{"compound": "tetragonal GeO₂", "system": "Ge-site vacancy paired with the H interstitial, Cs-symmetric defect, net charge -3", "method": "PBEsol at r2SCAN's lattice", "length of the defect's H-O bond [Å]": 1.006, "d(H···O) from the defect H to the closest acceptor it faces [Å]": 2.005}
{"compound": "alpha-SnO", "space_group": "No. 129", "system": "H interstitial paired with the H interstitial, q = +2, point group C1", "method": "HSE06 at r2SCAN's lattice", "remark": "the structure may be metastable in r2SCAN", "minimum H-O bond distance at the defect site [Å]": 0.977, "2nd shortest d(H–O) at the defect [Å]": 0.981}